r2SCAN meta-GGA predicts that rhombohedral Li₂Al₃AsO₈ (space group R3̄m, no. 166) has a shear modulus of 103 GPa and a Young's modulus of 254 GPa.